* bare Ru(0001), reaction HfCpCl3 → Hf(C5H5)Cl2* + Cl* (HfCpCl3 = trichloro(cyclopentadienyl)hafnium), 1.01 nm² cell, gas at 10 Pa: transition-state theory on optB88-vdW//r2SCAN+rVV10 (remark: r2SCAN+rVV10 missed its lab check on sticking probabilities; the adsorbed molecule has a nearly broken bond) log10 of the rate constant from the adsorbed state in s⁻¹ at 250 °C 6.4
* gas-phase reaction CH3CHO → CH3 + HCO: a collision-limit estimate on PBE0-D3(BJ) with Lindemann falloff (remark: not checked against measurements) log10 of an upper bound on the rate constant in s⁻¹ at 300 °C, in 100 Pa of N2 -15.8
* first transition state in the aqueous cleavage of the Si-O bond of Si(OSi(OH)3)2(OH)-OSi(OH)3 (a cluster model of SiO2) by water, 3 further explicit waters, in pure water, associative path; at this point: Si-O forms and H transfer: ωB97M-V/SMD//B3LYP-D4 WBI of the Si–O bond to the leaving group 0.63, central Si atomic charge (IAO) 1.88 e, IAO charge on the leaving O -1.02 e, forming-bond Si–O Wiberg index 0.44
* Si3N4(0001) (β phase, NH2: 6.0 nm⁻², NH: 6.0 nm⁻²), C atom (in CH3; bonded to 3 H, and to N of the surface) of reacted CH2 (turned into CH3 (with H from the slab, on N)), surface coverage 0.67 nm⁻²: PBEsol ΔSCF on r2SCAN+rVV10 geometries (remark: its lab check passed, but had no case like this; other products may be lower) C 1s BE (vs. E_vac of the adsorbate-free surface, one-point calibration to experiment) 289.80 eV
* a-InGaZnO (In:Ga:Zn = 2:1:1), O atom (neighbours Zn at 1.91 Å (which has 4 O), Zn at 1.98 Å (4 O), In at 2.20 Å (5 O), In at 2.39 Å (6 O); 2.67 Å from the defect) at an O vacancy (charge +2; the missing O was bonded to 3 In and 1 Zn; nearest metals In at 2.2 Å, In at 2.6 Å, Zn at 2.7 Å, In at 2.7 Å and In at 3.3 Å): r2SCAN meta-GGA (remark: not checked against measurements; a learned potential made the glass; includes a lasting rearrangement of the glass; without the cell's charged background, about 0.2 eV higher per unit of positive charge; with the core hole its sign may differ) initial-state chemical shift of the O 1s binding energy from its mean in the defect-free film 0.48 eV, change in the atom's initial-state O 1s binding energy on introducing the defect 0.97 eV
* AlCl(NiPr2) + Cl⁻ channel of DEA to gaseous AlCl2(NiPr2): ωB97M-V//ωB97X-D3(BJ) (remark: not checked against measurements) thermodynamic threshold (T = 0 K) 1.62 eV
* antiparallel bilayer of PtSe2 on ZrS2 in AbC CbA stacking, stacking sequence read from the bottom up, capital letters denote anions, lattice-matched by strain: HSE06-D3(BJ) on r2SCAN+rVV10 geometries (remark: not checked against measurements) electrostatic potential step Δφ across the slab (vacuum above minus below) 122.9 mV
* first transition state in the aqueous cleavage of the Si-O bond of Si(CH3)3-OSiH3 (a cluster model of a low-k organosilicate) by F⁻ with NH4⁺, 3 further explicit waters, etchant at 1 mol/L, its parts already together, associative path; at this point: Si-F forms: B3LYP-D4/C-PCM d(Si–O) for the bond to the leaving group 1.784 Å, abs(ν_imag) 102 1/cm, interatomic distance r(Si-F) for the developing bond 2.224 Å, attack angle relative to the bond to the leaving group 177 degrees
* a-InGaZnO (In:Ga:Zn = 1:2:1), O atom (bonded to 3 In and 1 Zn at 2.05 to 2.26 Å), defect-free, melt-quenched sample 3: r2SCAN with semicore states (remark: such values missed their lab check; a learned potential made the glass) C_Q (e²qQ/h) of ¹⁷O -2.68 MHz
* interstitial Ni in a-SiN:H with 20 at.% H, charge q = -1, E_F − E_VBM = E_g/2, mean of the per-cell minimum-energy sites: HSE06 on r2SCAN geometries (remark: not checked against measurements; the glass is a bond-switching model; the guest binds to a flaw of the glass in some cells) incorporation energy relative to an isolated Ni atom -1.77 eV
* amorphous InGaZnO4, O atom (of a hydroxyl; neighbours Zn at 1.96 Å (which has 4 O), Zn at 2.14 Å (5 O), Ga at 2.30 Å (6 O); H at 0.983 Å; 0.98 Å from the defect) at interstitial H (charge +1; as a hydroxyl; nearest metals Ga at 2.5 Å, Zn at 2.5 Å, Zn at 2.7 Å, Ga at 2.8 Å and Ga at 3.0 Å): r2SCAN with half a core hole (remark: such values missed their lab check; a learned potential made the glass; includes a lasting rearrangement of the glass) shift in the O K-edge absorption threshold with respect to the same atom without the defect 1.60 eV, E_centroid(with defect) − E_centroid(without defect) for the same atom's O K-edge absorption 1.24 eV
* amorphous SiO2 with a surface Si-CH3 density of 4.1 nm⁻², Zr atom (bonded to 4 Cl, and to 2 O of the surface) of intact adsorbed ZrCl4, surface coverage 0.69 nm⁻²: r2SCAN on r2SCAN+rVV10 geometries (remark: one small patch, and a learned potential made the glass; at best metastable, as a reacted form is lower) initial-state Bader charge of Zr (no core hole) 2.42 e, final-state Bader charge of Zr, including the core-hole charge 2.37 e, core-hole-induced increase in the adsorbate's Bader electron count (overestimates CT) 0.15
* the reaction ZnBr* + H* → Zn* + HBr* on Mo(110): r2SCAN+rVV10//rev-vdW-DF2 (remark: this method puts whole depositions too far uphill) ΔE_rxn (species adsorbed separately) 2.14 eV
* overall reaction TiCl4(g) + 8 SiHCl3(g) = TiSi2(s) + 4 SiCl4(g) + 2 SiCl2(g) + 8 HCl(g): r2SCAN+rVV10//rev-vdW-DF2 (remark: this method missed its lab check, putting depositions too far uphill) reaction energy from total electronic energies 10.18 eV, reaction free energy at 200 °C with each gas at 1 bar 7.03 eV, reaction free energy at 300 °C with each gas at 1 bar 6.42 eV, reaction free energy at 400 °C with each gas at 1 bar 5.81 eV
* AlMe2Cl adsorbed on AlN(10-10), with one OH on each top Al and one H on each top N, molecularly adsorbed at 1.08 per nm²: HSE06-D3//r2SCAN+rVV10 (remark: not checked against measurements; the surface is metastable, as it has a lower form) adsorption energy with respect to 1/2 (AlMe2Cl)2(g) -1.17 eV
* Ru cluster of 4 atoms on the hydroxylated α-Al2O3(0001) surface, with 15.3 bridging OH per nm², lowest-energy flat-lying configuration: r2SCAN+rVV10 (remark: its magnetic state differs between methods; the flat form isn't level) r_min(Ru-Ru) within the cluster 2.31 Å, nearest-neighbor distance to a surface H atom 2.31 Å, Σq_Bader over the cluster atoms 0.11 e, net Hirshfeld spin moment of the cluster 7.9 μ_B, cluster/support interaction energy with the isolated cluster kept at its adsorbed geometry (positive for attraction) 2.05 eV
* SiICH₃* -> SiCH₃* + I* on PtSi(011) with Si termination, in the b < a < c setting: rev-vdW-DF2 TS Si···I distance (bond cleavage) 2.92 Å, modulus of the imaginary harmonic frequency of the transition structure on a rigid slab 33 1/cm, total net Bader charge of the adsorbed species in the TS geometry 0.32 e, ZPVE correction to the forward barrier height -0.01 eV
* reaction 7/2 [Al(N(CH3)2)3]2(g) + 3 [CuCl]3(g) → Cu9Al4(s) + 3 AlCl3(g) + 21 CH3NCH2(g) + 21/2 H2(g): ωB97M(2) with measured sublimation enthalpies and rev-vdW-DF2's formation energy of the solid (remark: the same calculation in ωB97M-V missed its lab check) Δ_rH(298 K) 25.63 eV
* an α-In2Se3-type monolayer of In2S3, at +2% biaxial strain, uniform polarization reversal at fixed lattice: r2SCAN+rVV10 (remark: not checked against measurements) switching barrier 42.97 meV per 5-atom cell
* cyclo[CH2CH2CH2CHCH](ads) → cyclo[CH2CH2CHCHCH](ads) + H(ads) on the Ni-terminated (100) surface of δ-Ni2Si, indexed with b < a < c: rev-vdW-DF2 (remark: not checked against measurements) ΔE_rxn (species adsorbed separately) 0.39 eV
* gas-phase reaction As(OEt)3 + NH3 → As(NH2)(OEt)2 + EtOH: ωB97M(2)//PBE0-D3(BJ) (remark: not checked against measurements; the barrier from the reactants' complex may be much higher) apparent enthalpy barrier of the single step at 298 K, relative to infinitely separated reactants 95.7 kJ mol⁻¹
* gaseous LaH(NHMe)2, name: hydridobis(methylamido)lanthanum: ωB97M-V without VV10//ωB97X-D3(BJ) permanent dipole moment 2.84 D
* monoclinic ZrO2(-111) hydroxylated to 4.5 bridged OH groups/nm², S atom (in C4H9S; bonded to C, and to Zr of the surface; accepting an H bond from O) of reacted BuSH (split into C4H9S (on Zr) and H (on O)), surface coverage 0.75 nm⁻²: r2SCAN+rVV10 (remark: other products may be lower) interatomic distance between bonded S and C atoms 1.83 Å, r(S_ads–Zr_surf) 2.67 Å, hydrogen-bond distance to the H of the donor O–H group 1.97 Å, vertical position with respect to the top non-H surface atom prior to adsorption 1.4 Å
* ferroelectric orthorhombic (Pca2_1) Hf0.75Zr0.25O2 with 4.69% uncompensated oxygen vacancies (per O site), 0 GPa, Hf24Zr8O61 quasirandom supercell, single configuration, single domain, 1-axis on the long axis, 3-axis on the polarization vector as defined from cubic fluorite: r2SCAN meta-GGA (remark: not checked against measurements) elastic constant C11 367 GPa, elastic constant C22 389 GPa, elastic constant C33 370 GPa, elastic constant C23 126 GPa, elastic constant C13 109 GPa, elastic constant C12 145 GPa